tetragonal MoW7 (space group #115), +1.6% uniaxial strain along [001]; GGA-PBEsol; electronic density of states near the Fermi level (within about 0.2 eV): 0.331 states/eV per atom
trigonal W2N (space group #162); r2SCAN meta-GGA (remark: doubtful); electronic density of states near the Fermi level (within about 0.2 eV): 0.496 states/eV per atom
B2 PtSc (space group #221); r2SCAN meta-GGA; electronic density of states near the Fermi level (within about 0.2 eV): 0.550 states/eV per atom; average band velocity magnitude at EF: 7.710 10⁵ m/s
rhombohedral NiTiSi4 (space group #166); GGA-PBEsol; electronic density of states near the Fermi level (within about 0.2 eV): 0.344 states/eV per atom